Calculated properties

* aqueous reaction of water with the SiGe model cluster GeH2(SiH3)-OH that breaks the Ge–O bond, 3 additional explicit water molecules, pure water, associative mechanism: ωB97M-V/SMD//B3LYP-D4 (remark: this method missed its lab check) ΔG(separated reactants → reactant complex) at 25 °C 16.6 kJ mol⁻¹, free energy of the adduct intermediate relative to the isolated reactants at 25 °C 104.3 kJ mol⁻¹, G_rel of the product complex (25 °C, reference: infinitely separated reactants) 15.3 kJ mol⁻¹